Computed values

Within MACE-MPA-0 (machine-learned potential), Hf3As2S3 (space group P-62m) is found to have a formation energy of -1.10 eV/atom.